When InAlSb2 [P-4m2] is calculated with HSE06, the net spin moment is 0.00 Bohr magnetons per atom.